{"formula": "SrAl2SiO3N2", "sg": "P212121", "xc": "r2SCAN", "stiffness coefficient c11 [GPa]": 219, "stiffness coefficient c12 [GPa]": 87.1, "stiffness coefficient c13 [GPa]": 65.3, "stiffness coefficient c22 [GPa]": 257, "stiffness coefficient c23 [GPa]": 95.1, "stiffness coefficient c33 [GPa]": 183}